DFT results

Co3InSnS2 (R-3m) was studied in r²SCAN, where its bulk modulus equals 114 GPa. ScNi4Zn (F-43m) was studied in r²SCAN, where its bulk modulus equals 168 GPa.